Calculated properties

crystal, symmetry, system, functional, remark, result
NiAl (nickel monoaluminide), "Pm3̄m, cubic", "vacancy-mediated migration of Os, starting from Os on Al's site and a vacancy of Al, whose lowest pair has Os moved to Ni's site, rich limits set by the pure elements or spontaneous vacancies, ignoring other compounds", optB86b-vdW on r2SCAN geometries, "the same calculation in r2SCAN missed its lab check; a lower, disordered structure isn't counted; an upper bound; diffusion in real samples may be far faster", activation energy of diffusion with equilibrium vacancies (Ni-rich) 2.45 eV; activation energy of diffusion with equilibrium vacancies (Al-rich) 3.51 eV
reaction Ir(MeCp)(cod)* → Ir(cyclo[C(CH2)CHCHCHCH])(cod)* + H* on Ir(111) precovered with 7.4 O per nm², -, "1.61 nm² cell, cod: 1,5-cyclooctadiene", harmonic transition-state theory on optB88-vdW//rev-vdW-DF2, "the same calculation in rev-vdW-DF2 missed its lab check on clean surfaces' barriers; includes a transfer of charge that depends on the cell, and is probably overstated; may be too fast, as any rise to the separated fragments isn't counted", log10 of the forward rate constant in s⁻¹ (200 °C) -0.1; log10 of the forward rate constant in s⁻¹ (300 °C) 1.9; log10 of the forward rate constant in s⁻¹ (400 °C) 3.4
"dimerized (100) face of Si₀.₅Ge₀.₅, each dimer carrying OH on its silicon atom and H on its germanium atom, with the OH groups zigzagging from side to side along the row", -, "surface Si atom (bonded to O, Si and Ge, and to O of the adsorbate; 1.4 Å below the adsorbate-free surface's top heavy atom) beside reacted RuO4 (split into O2Ru (on Ge and Si), O (on Si) and O (on Ge and Si)), coverage 0.82 per nm²", HSE06 ΔSCF on r2SCAN+rVV10 geometries, "its lab check passed, but had no case like this; one random arrangement of the alloy; other products may be lower", "core-level Si 2p3/2 binding energy (from the vacuum level of the adsorbate-free surface, calibrated to one measured line) 104.97 eV; core-level Si 2p3/2 binding-energy shift (relative to the substrate's own line) 1.23 eV"
aqueous cleavage of the Ti-N bond of Ti(NH2)3-NHTi(NH2)3 (a cluster model of a nitrogen-rich nitride of Ti) by acid hydrolysis with H3O⁺, -, "3 further explicit waters, etchant at 1 mol/L, hydrolysis", B3LYP-D4/C-PCM, "this method missed its lab check; the metal has fewer neighbors than in many solids, so may react far more easily than its film; the metal may hold too few waters; ωB97M-V's barriers on metals are below measured ones; forms with a further bridge, which can be much lower, were left out", Gibbs energy rise at 25 °C (between the two points that set ωB97M-V's barrier) 24.9 kJ/mol
4H-carborundum, "P6₃mc, hexagonal", "B-Mg pair (BSi–MgSi), on the quasi-cubic site of Si and the quasi-cubic site of Si, net spin 1 μB at charge -2 and 0 μB at charge -3, in a metastable form at charge -3", HISS, the pair isn't bound at some charges; such values missed their lab check, "relaxation energy (charge -2, from the geometry of charge -3) 0.48 eV; Huang Rhys factor (charge -2, from the geometry of charge -3) 6.2; effective phonon energy (charge -2, along the -2/-3 configuration coordinate) 72 meV; relaxation energy (charge -3, from the geometry of charge -2) 0.50 eV; Huang Rhys factor (charge -3, from the geometry of charge -2) 6.2; effective phonon energy (charge -3, along the -2/-3 configuration coordinate) 77 meV"
wurtzite AlN with 25% Sr and 25% Sn on the cation sublattice, -, "stress-free, one quasi-random Al24Sr12Sn12N48 cell", r2SCAN+rVV10, "this method missed its lab check; the gap is narrow, which makes responses unsure", optical permittivity perpendicular to c 5.60; optical permittivity along c 5.82
a Si vacancy near the interface of Al2O3 on Si(001), -, "3.0 Å into the Si from interface 2, the lower (001) face of Si against Al2O3, at a site bonded to 4 Si, Fermi level at the VBM of Si, against Si", HSE, one site in one model; a broken-symmetry spin state; not checked against measurements, formation energy (charge 0) 4.30 eV
"rearranged form of fluorinated α-Al2O3(1-102), with terminal F and bridging F, after replacing 1.6 O per nm² by 2 F each", -, "reaction O(surface) + 2 HF(g) → 2 F(surface) + H2O(g), 1.22 nm² cell", rev-vdW-DF2//r2SCAN+rVV10, "not checked against measurements; a rebuilt layer, which a real surface needn't reach", mean reaction energy (from zero up to this coverage) -1.71 eV; mean reaction energy (from 0.8 per nm² up to this coverage) -1.85 eV